Compound & Case & Method & Remark & Result \\
\hline
interfacial Sc_Ni in NiSi(001)/Si(001) & 1.12·10¹⁴ at./cm² & DFT-HSE06 & another sort of site lies lower; a nearly equal site gives another shift; the contact is strongly strained; an idealized interface; the same calculation in r2SCAN failed its lab check & relative energy of the interface interstitial (main interface site as zero) -0.07 eV; energy of the dopant on an interfacial Ni site with respect to the main interface site 0.00 eV; relative energy (substituting for Ni in atomic layer 3 of NiSi, vs. main interface site) 0.12 eV; E(Ni site, bulk NiSi) − E(main interface site) 2.65 eV \\
substitutional Mg on the Ga site at the Pt(110)/β-Ga2O3(100) interface & 1.89·10¹⁴ at./cm² & DFT-HSE06 & a lone dopant may differ; an idealized interface; the same calculation in r2SCAN failed its lab check on Si and Ge & layer-resolved substitution energy for Ga in atomic layer 4 of β-phase Ga2O3, with the main interface site as energy zero 0.89 eV; relative energy of the impurity substituting for Ga in the first β-Ga2O3 atomic layer, referenced to the main interface site 0.00 eV \\
substitutional Sn on the Si site at the NiSi(212)/Si(001) interface & 1.69·10¹⁴ at./cm² & DFT-HSE06 & the contact is strongly strained; an idealized interface; the same calculation in r2SCAN failed its lab check & relative energy when substituting for Si in the bulk-like region of Si (main interface site = 0) 0.53 eV; ΔE (substituting for Si in Si atomic layer 3, relative to the main interface site) 0.20 eV; energy for Si-site substitution in the second atomic layer of Si with respect to the main interfacial site 0.03 eV; energy on the substitutional site in the first atomic layer of Si relative to the main interface site 0.00 eV; E(Si site, bulk NiSi) − E(main interface site) 0.87 eV \\
Si0.5Ge0.5/Si(001) heterostructure with an interfacial Ge or Si atom replaced by Sn & 1.69·10¹⁴ at./cm² & DFT-HSE06 & the alloy is an ordered stand-in & relative energy when substituting for Si in the bulk-like region of Si (main interface site = 0) 0.04 eV; energy on the substitutional site in the first atomic layer of Si relative to the main interface site 0.00 eV; ΔE (substituting for Ge in Si0.5Ge0.5 atomic layer 2, relative to the main interface site) 0.01 eV; E(Si site, bulk Si0.5Ge0.5) − E(main interface site) 0.01 eV \\
chlorine on an interstitial interface site of a ScSi(010) film on Si(001) & 1.69·10¹⁴ at./cm² & DFT-HSE06 & another sort of site lies lower; a lone dopant may differ; an idealized interface; the same calculation in r2SCAN failed its lab check & E(interstitial in Si interior) − E(main interface site) 1.79 eV; relative energy of the interface interstitial (main interface site as zero) 0.00 eV; ΔE (interstitial in ScSi interior minus main interface site) 0.09 eV \\
PtSi(110)//Si0.5Ge0.5(111) interface, Sb on Ge/Si site & 1.25·10¹⁴ at./cm² & DFT-r2SCAN & a lone dopant may differ; an idealized interface; this method failed its lab check & energy with respect to the main interfacial site when replacing germanium in the first atomic layer of Si0.5Ge0.5 0.00 eV; energy with respect to the main interfacial site when replacing silicon in the first atomic layer of Si0.5Ge0.5 0.09 eV; E(Si site, bulk PtSi) − E(main interface site) 1.75 eV \\
NiSi0.5Ge0.5(10-1)//Si0.5Ge0.5(111) interface, N on Ge/Si site & 1.88·10¹⁴ at./cm² & DFT-r2SCAN & another sort of site lies lower; a nearly equal site gives another shift; an idealized interface; this method failed its lab check & E(Si site, bulk Si0.5Ge0.5) − E(main interface site) 1.77 eV; E(Ge site, bulk Si0.5Ge0.5) − E(main interface site) 1.89 eV; ΔE (interstitial in Si0.5Ge0.5 interior minus main interface site) 1.06 eV; energy at the Si site in the sixth atomic layer of Si0.5Ge0.5 relative to the main interface site 1.73 eV; relative energy (substituting for Si in atomic layer 3 of Si0.5Ge0.5, vs. main interface site) 1.48 eV; energy with respect to the main interfacial site when replacing germanium in the first atomic layer of Si0.5Ge0.5 0.06 eV \\
Sb in place of Si at the interface of CoSi2(111) on Si(111), type A & 1.95×10¹⁴ per cm² & DFT-r2SCAN & the contact is strongly strained; an idealized interface; this method failed its lab check & relative energy when substituting for Si in the bulk-like region of Si (main interface site = 0) 0.45 eV; E(Si site, 6th atomic layer of Si) − E(main interface site) 0.36 eV; ΔE (substituting for Si in Si atomic layer 3, relative to the main interface site) 0.16 eV; energy for Si-site substitution in the second atomic layer of Si with respect to the main interfacial site 0.03 eV; energy on the substitutional site in the first atomic layer of Si relative to the main interface site 0.00 eV; E(Si site, bulk CoSi2) − E(main interface site) 0.73 eV \\
In substituting for Si at the Al(001)/Si(001) interface & 1.69·10¹⁴ at./cm² & DFT-r2SCAN & another sort of site lies lower; the contact is strongly strained; a lone dopant may differ; an idealized interface; this method failed its lab check & relative energy when substituting for Al in the bulk-like region of Al (main interface site = 0) 0.60 eV \\
chlorine in an interstitial site at the 4H-SiC(0001)/TiN(111) interface & 3.05·10¹⁴ at./cm² & DFT-HSE06 & the contact is strongly strained; a lone dopant may differ; an idealized interface; the same calculation in r2SCAN failed its lab check on Si and Ge & interstitial impurity energy in bulk 4H-SiC relative to the main interface site 1.85 eV; relative energy of the interface interstitial (main interface site as zero) 0.00 eV; ΔE (interstitial in TiN interior minus main interface site) 0.65 eV \\
O as an interstitial at the interface of ScSi(010) on Si(001) & 1.69×10¹⁴ per cm² & DFT-HSE06 & an idealized interface; the same calculation in r2SCAN failed its lab check & E(interstitial in Si interior) − E(main interface site) 1.23 eV; relative energy of the interface interstitial (main interface site as zero) 0.00 eV; ΔE (interstitial in ScSi interior minus main interface site) 0.09 eV \\
Er in place of Co at the interface of CoSi2(001) on Si(001), sevenfold & 1.69×10¹⁴ per cm² & DFT-r2SCAN & another sort of site lies lower; the contact is strongly strained; a lone dopant may differ; an idealized interface; this method failed its lab check & E(interstitial in Si interior) − E(main interface site) 4.73 eV; relative energy of the interface interstitial (main interface site as zero) -0.23 eV; energy of the dopant on an interfacial Co site with respect to the main interface site 0.00 eV; energy with respect to the main interfacial site when replacing cobalt in the first atomic layer of CoSi2 1.69 eV; E(Co site, bulk CoSi2) − E(main interface site) 4.29 eV; E(Si site, bulk CoSi2) − E(main interface site) 3.68 eV \\
beryllium occupying the germanium site at the interface of GaAs grown on (001)-oriented germanium & 1.55·10¹⁴ at./cm² & DFT-HSE06 & - & relative energy when substituting for Ge in the bulk-like region of Ge (main interface site = 0) 0.60 eV; energy on the substitutional site in the first atomic layer of Ge relative to the main interface site 0.00 eV \\
gallium occupying the germanium site at the interface of GeO2 grown on (001)-oriented germanium & 1.55·10¹⁴ at./cm² & DFT-r2SCAN & energies inside the insulator are largely the cost of charging the slab; an idealized interface; this method failed its lab check & relative energy when substituting for Ge in the bulk-like region of Ge (main interface site = 0) 0.26 eV; E(Ge site, 6th atomic layer of Ge) − E(main interface site) 0.22 eV; ΔE (substituting for Ge in Ge atomic layer 3, relative to the main interface site) 0.22 eV; energy on the substitutional site in the first atomic layer of Ge relative to the main interface site 0.00 eV; E(Ge site, bulk GeO2) − E(main interface site) 1.60 eV \\
SiO2/Si0.75Ge0.25(001) heterojunction with an interfacial Cu interstitial & 1.66·10¹⁴ at./cm² & DFT-r2SCAN & a nearly equal site gives another shift; energies inside the oxide are probably several eV too high; an idealized interface; this method failed its lab check & ΔE (interstitial in Si0.75Ge0.25 interior minus main interface site) -0.10 eV; relative energy of the interface interstitial (main interface site as zero) 0.00 eV; ΔE (substituting for Si in Si0.75Ge0.25 atomic layer 2, relative to the main interface site) 0.05 eV; E(O site, bulk SiO2) − E(main interface site) 1.72 eV; ΔE (interstitial in SiO2 interior minus main interface site) 1.72 eV \\
O_As substitutional defect at the interface between Pt(001) and GaAs(001) & 1.56·10¹⁴ at./cm² & DFT-r2SCAN & a lone dopant may differ; an idealized interface; this method failed its lab check on Si and Ge & E(As site, bulk GaAs) − E(main interface site) 1.55 eV; relative energy when substituting for As in the 8th GaAs atomic layer (main interface site = 0) 1.42 eV; total energy with the impurity replacing As in the fourth atomic layer of GaAs minus that with it at the main interface site 0.84 eV; ΔE (substituting for As in GaAs atomic layer 2, relative to the main interface site) 0.00 eV \\
substitutional B on the Ge site at the TiGe2(010)/Ge(001) interface & 1.24·10¹⁴ at./cm² & DFT-r2SCAN & another sort of site lies lower; the contact is strongly strained; an idealized interface; this method failed its lab check & ΔE (substituting for Ge in TiGe2 atomic layer 2, relative to the main interface site) 0.35 eV; E(Ge site, bulk TiGe2) − E(main interface site) 1.62 eV; ΔE (interstitial in TiGe2 interior minus main interface site) 1.18 eV \\
interfacial La_Co in CoSi2(110)/Si(110) & 1.59·10¹⁴ at./cm² & DFT-r2SCAN & another sort of site lies lower; the contact is strongly strained; a lone dopant may differ; an idealized interface; this method failed its lab check & relative energy when substituting for Si in the bulk-like region of Si (main interface site = 0) 1.73 eV; energy on the substitutional site in the first atomic layer of Si relative to the main interface site -1.42 eV; energy of the dopant on an interfacial Co site with respect to the main interface site 0.00 eV; E(Co site, bulk CoSi2) − E(main interface site) 2.56 eV; E(Si site, bulk CoSi2) − E(main interface site) 2.49 eV \\
substitutional Sb at the SiO2/Si(001) interface, Si site, abrupt interface model & 1.69·10¹⁴ at./cm² & DFT-HSE06 & a nearly equal site gives another shift; energies inside the oxide are probably several eV too high; an idealized interface; this method failed its lab check & relative energy when substituting for Si in the bulk-like region of Si (main interface site = 0) -0.17 eV; ΔE (substituting for Si in Si atomic layer 3, relative to the main interface site) 0.00 eV; energy for Si-site substitution in the second atomic layer of Si with respect to the main interfacial site 0.10 eV; E(Si site, bulk SiO2) − E(main interface site) 5.04 eV \\
substitutional Hf at the SiO2/Si(001) interface, Si site, abrupt interface model & 1.69·10¹⁴ at./cm² & DFT-HSE06 & energies inside the oxide are probably several eV too high; an idealized interface; this method failed its lab check & relative energy when substituting for Si in the bulk-like region of Si (main interface site = 0) 4.07 eV; energy of the dopant on an interfacial Si site with respect to the main interface site 0.00 eV; E(Si site, bulk SiO2) − E(main interface site) 0.27 eV \\
substitutional Sn on the Ge site at the NiGe(212)/Ge(001) interface & 1.55·10¹⁴ at./cm² & DFT-HSE06 & the contact is strongly strained; an idealized interface; the same calculation in r2SCAN failed its lab check & relative energy when substituting for Ge in the bulk-like region of Ge (main interface site = 0) 0.41 eV; ΔE (substituting for Ge in Ge atomic layer 3, relative to the main interface site) 0.13 eV; energy for Ge-site substitution in the second atomic layer of Ge with respect to the main interfacial site 0.02 eV; energy on the substitutional site in the first atomic layer of Ge relative to the main interface site 0.00 eV; E(Ge site, bulk NiGe) − E(main interface site) 0.36 eV \\
Si0.5Ge0.5/Si(111) heterostructure with an interfacial Ge or Si atom replaced by Bi & 1.95·10¹⁴ at./cm² & DFT-r2SCAN & the alloy is an ordered stand-in & relative energy when substituting for Si in the bulk-like region of Si (main interface site = 0) 0.00 eV; E(Si site, 6th atomic layer of Si) − E(main interface site) 0.01 eV; ΔE (substituting for Si in Si atomic layer 3, relative to the main interface site) 0.01 eV; energy on the substitutional site in the first atomic layer of Si relative to the main interface site 0.00 eV; E(Si site, bulk Si0.5Ge0.5) − E(main interface site) 0.12 eV; E(Ge site, bulk Si0.5Ge0.5) − E(main interface site) 0.06 eV \\
Si0.75Ge0.25/Si(001) interface containing Br interstitials & 1.69·10¹⁴ at./cm² & DFT-HSE06 & the alloy is an ordered stand-in & E(interstitial in Si interior) − E(main interface site) 0.14 eV; relative energy of the interface interstitial (main interface site as zero) 0.00 eV; ΔE (interstitial in Si0.75Ge0.25 interior minus main interface site) -0.03 eV \\
Te_N substitutional defect at the interface between Pt(311) and GaN(10-10) & 2.02·10¹⁴ at./cm² & DFT-r2SCAN & a lone dopant may differ; an idealized interface; this method failed its lab check on Si and Ge & E(N site, bulk GaN) − E(main interface site) 5.25 eV; energy at the N site in the sixth atomic layer of GaN relative to the main interface site 4.78 eV; relative energy (substituting for N in atomic layer 3 of GaN, vs. main interface site) 2.71 eV; energy with respect to the main interfacial site when replacing nitrogen in the first atomic layer of GaN 0.58 eV; energy of the dopant on an interfacial N site with respect to the main interface site 0.00 eV \\
C_As substitutional defect at the interface between TiN(001) and In0.5Ga0.5As(001) & 1.44·10¹⁴ at./cm² & DFT-r2SCAN & an idealized interface; this method failed its lab check on Si and Ge & E(As site, bulk In0.5Ga0.5As) − E(main interface site) 0.64 eV; energy change on moving the impurity from the main interface site to the As site in the 7th atomic layer of In0.5Ga0.5As 0.46 eV; relative energy (substituting for As in atomic layer 3 of In0.5Ga0.5As, vs. main interface site) 0.00 eV; energy with respect to the main interfacial site when replacing arsenic in the first atomic layer of In0.5Ga0.5As 0.73 eV \\
substitutional B on the Si site at the NiSi(100)/Si(111) interface & 1.3·10¹⁴ at./cm² & DFT-r2SCAN & a nearly equal site gives another shift; the contact is strongly strained; an idealized interface; this method failed its lab check & relative energy when substituting for Si in the bulk-like region of Si (main interface site = 0) 0.60 eV; E(Si site, 6th atomic layer of Si) − E(main interface site) 0.31 eV; ΔE (substituting for Si in Si atomic layer 3, relative to the main interface site) 0.01 eV; energy for Si-site substitution in the second atomic layer of Si with respect to the main interfacial site 0.01 eV; energy on the substitutional site in the first atomic layer of Si relative to the main interface site 0.00 eV; E(Si site, bulk NiSi) − E(main interface site) 1.10 eV \\
O_As substitutional defect at the interface between Pd(001) and GaAs(001) & 1.56·10¹⁴ at./cm² & DFT-HSE06 & an idealized interface; the same calculation in r2SCAN failed its lab check on Si and Ge & E(As site, bulk GaAs) − E(main interface site) 1.59 eV; total energy with the impurity replacing As in the fourth atomic layer of GaAs minus that with it at the main interface site 0.86 eV; ΔE (substituting for As in GaAs atomic layer 2, relative to the main interface site) 0.00 eV \\
In in place of Si at the interface of SiO2 on Si(110), graded model & 1.59×10¹⁴ per cm² & DFT-r2SCAN & energies inside the insulator are largely the cost of charging the slab; an idealized interface; this method failed its lab check & relative energy when substituting for Si in the bulk-like region of Si (main interface site = 0) 0.38 eV; E(Si site, 5th atomic layer of Si) − E(main interface site) 0.35 eV; energy for Si-site substitution in the second atomic layer of Si with respect to the main interfacial site 0.00 eV; energy on the substitutional site in the first atomic layer of Si relative to the main interface site 0.23 eV; E(Si site, bulk SiO2) − E(main interface site) 5.83 eV; ΔE (interstitial in SiO2 interior minus main interface site) 1.13 eV \\
C in place of Si at the interface of CoSi2(111) on Si(111), type B & 1.95×10¹⁴ per cm² & DFT-r2SCAN & another sort of site lies lower; a nearly equal site gives another shift; the contact is strongly strained; a lone dopant may differ; an idealized interface; this method failed its lab check & E(Si site, bulk CoSi2) − E(main interface site) 1.60 eV \\
substitutional S on the Si site at the Ti5Si3(0001)/Si(111) interface & 1.95·10¹⁴ at./cm² & DFT-HSE06 & another sort of site lies lower; the contact is strongly strained; a lone dopant may differ; an idealized interface; the same calculation in r2SCAN failed its lab check & relative energy when substituting for Si in the bulk-like region of Si (main interface site = 0) 2.97 eV; ΔE (substituting for Si in Si atomic layer 3, relative to the main interface site) 2.22 eV; ΔE (substituting for Si in Ti5Si3 atomic layer 2, relative to the main interface site) 0.00 eV; relative energy of the interface interstitial (main interface site as zero) -0.83 eV; E(Si site, bulk Ti5Si3) − E(main interface site) 1.57 eV \\
antimony substitutional impurity on the silicon site at the interface between SiO2 and 4H-SiC(0001) & 1.74·10¹⁴ at./cm² & DFT-HSE06 & energies inside the oxide are probably several eV too high; an idealized interface; this method failed its lab check & energy cost of moving the impurity from the main interface site to an Si site deep inside the 4H polytype of SiC 0.96 eV; Si-substitutional impurity energy in the first 4H-SiC atomic layer at the interface, with the main interface site as zero 0.00 eV; E(Si site, bulk SiO2) − E(main interface site) 2.59 eV \\
PtSi(110)//Si0.5Ge0.5(111) interface, Ga on Ge/Si site & 1.25·10¹⁴ at./cm² & DFT-r2SCAN & an idealized interface; this method failed its lab check & E(Ge site, bulk Si0.5Ge0.5) − E(main interface site) 0.78 eV; E(Si site, bulk Si0.5Ge0.5) − E(main interface site) 0.75 eV; energy at the Si site in the sixth atomic layer of Si0.5Ge0.5 relative to the main interface site 0.74 eV; relative energy (substituting for Si in atomic layer 3 of Si0.5Ge0.5, vs. main interface site) 0.67 eV; energy with respect to the main interfacial site when replacing germanium in the first atomic layer of Si0.5Ge0.5 0.71 eV; relative energy (substituting for Si in atomic layer 3 of PtSi, vs. main interface site) 0.07 eV \\